According to r2SCAN, ScRu2Be2 (space group P4/mbm) has an avg. Bader vol. (Sc) of 9.5 Å3, an avg. Bader vol. (Ru) of 23.2 Å3 and an avg. Bader vol. (Be) of 2.8 Å3.
According to r2SCAN+rVV10, Tl5Se2Cl (space group P4/ncc, tetragonal) has a Tl 6s electron count per atom (filled states) of 1.8, an occupied Tl 6s band center relative to the valence band maximum of -5.30 eV, a Tl 6p electron count per atom (filled states) of 1.1, a Se 4p electron count per atom (filled states) of 4.5, an occupied Se 4p band center relative to the valence band maximum of -2.40 eV and a Cl 3p electron count per atom (filled states) of 5.4.
According to HSE06, Cs2LiTbCl6 (space group Fm-3m, cubic) (remark: 4f levels left out) has a theoretical electronic band gap of 6.37 eV.
According to r2SCAN, V2C (space group Pbcn, orthorhombic) has a ⟨q_Bader⟩(V) of 0.99 e and a ⟨q_Bader⟩(C) of -1.98 e.
According to r2SCAN, CeScSe3 (space group Cmcm, orthorhombic) has a Ce 5d electron count per atom (filled states) of 1.8, a Ce 4f electron count per atom (filled states) of 1.2, an occupied Ce 4f band center relative to the valence band maximum of -0.36 eV, a Sc 3d electron count per atom (filled states) of 1.6, a Se 4p electron count per atom (filled states) of 4.7 and an occupied Se 4p band center relative to the valence band maximum of -2.90 eV.
At the r2SCAN level, SnGe2Si (space group I-42d) shows a C11 of 117 GPa, a C12 of 43.7 GPa, a C13 of 44.8 GPa, a C33 of 115 GPa, a C44 of 60.1 GPa and a C66 of 59.6 GPa.
At the r2SCAN level, Hf5Si3 (space group P63/mcm, hexagonal) shows a mean ε2 over 800–2500 nm (interband only, no Drude term) of 30.
At the r2SCAN level, NbIn (space group I4/mmm, tetragonal) shows a wavelength of the dip in R(λ) of 520 nm and a reflectance at the dip of 52 %.